DFT results

Q: What does RPBE give for boron solute at the Σ5 (210)[001] coincidence-site-lattice symmetric tilt boundary in bcc molybdenum (Γ = 1/0.89 atoms/nm²) (remark: the same calculation in r2SCAN missed its lab check)?
A: The lowest segregation energy, referenced to an interstitial site in bulk Mo (negative values favour segregation) is -3.00 eV.